Computed values

In-substituted wurtzite Al0.75Sc0.25N (8.33% cation-site substitution), unstressed, disorder represented by a single Al32Sc12In4N48 quasirandom cell | r2SCAN meta-GGA (remark: the same calculation in r2SCAN+rVV10 missed its lab check) | optical permittivity perpendicular to c: 4.95 | optical permittivity along c: 5.17
gaseous TaH3, name: tantalum trihydride | ωB97X-D3(BJ) | Hirshfeld charge on the Ta atom: 0.48 e | Hirshfeld charge on each H atom: -0.16 e | Hirshfeld spin population on the Ta atom: 1.95 | lowest Hirshfeld spin population on one H atom: 0.00 | highest Hirshfeld spin population on one H atom: 0.02
monoclinic ZrO2 in P21/c, Cu on Zr's site | r2SCAN with HSE06 band edges (remark: such peaks were too low in GaN; this method missed its lab check on levels) | emission peak if radiative (electron capture at charge -1): 2.36 eV
hydroxylated α-cristobalite SiO2(101) (4.9 OH/nm², single silanols), etch step (*O)3Si(NH2) + HF(g) + H2O(g) → (*O)3SiF + H2O(g) + NH3(g) (HF replacing NH2, with H2O as the proton's relay), lateral cell size: 1.63 nm² | r2SCAN+rVV10 | length of the new Si-F bond in the product: 1.57 Å
gas-phase reaction Ru(PhEt)(chd) → Ru(chd) + PhEt, PhEt: ethylbenzene, chd: 1,3-cyclohexadiene | rev-vdW-DF2//PBE0-D3(BJ) (remark: not checked against measurements) | reaction enthalpy at 298 K: 308.1 kJ/mol
amorphous form of In2O3, O atom (bonded to 4 In; 3.68 Å from the defect) at an O vacancy (charge +2; the missing O was bonded to 4 In; nearest metals In at 2.0 Å, In at 2.4 Å, In at 2.5 Å, In at 2.7 Å and In at 3.2 Å) | HSE06 on r2SCAN geometries (remark: such values missed their lab check; a learned potential made the glass; includes a lasting rearrangement of the glass) | quadrupole coupling C_Q of ¹⁷O: 2.27 MHz
cubic yttrium oxide, Cu at the Y position (Cu_Y), ground-state configuration in each charge state | HSE06 hybrid DFT (remark: the supercell may bias an open shell's anisotropy; not checked against measurements) | slope of the formation energy with tensile biaxial strain in the (001) plane (charge -1, Fermi level at the valence band top, minimum over orientations): 18 meV/% | slope of the formation energy with tensile biaxial strain in the (001) plane (charge -1, Fermi level at the valence band top, maximum over orientations): 30 meV/% | slope of the formation energy with tensile strain under uniaxial stress along [110] (charge -1, Fermi level at the valence band top, minimum over orientations): -29 meV/% | slope of the formation energy with tensile strain under uniaxial stress along [110] (charge -1, Fermi level at the valence band top, maximum over orientations): 51 meV/%
aqueous [MoCl(H2O)5]²⁺, octahedral, quartet | ωB97M-V/SMD//B3LYP-D4 with no outer waters | Wiberg bond order from Mo to Cl: 0.69 | lowest Wiberg bond order from Mo to water: 0.31 | highest Wiberg bond order from Mo to water: 0.36